Within HSE06-D3(BJ)//r2SCAN+rVV10 with a ωB97M-V cluster correction, the reaction O-H* + Si2Cl6 → O-Si(SiCl3)Cl2* + HCl (first ligand exchange; SiCl3 = trichlorosilyl) on dried amorphous SiO2, with strained, exposed Si and 1.4 free OH per nm² (1.45 nm² cell) (remark: r2SCAN+rVV10 missed its lab check on barriers; includes a rearrangement after desorption; may bind too strongly, as part of the slab is held; one patch of a glass that a learned potential made) is found to have a maximum rise in energy from any state to a later one on the full reaction and desorption profile of 0.97 eV.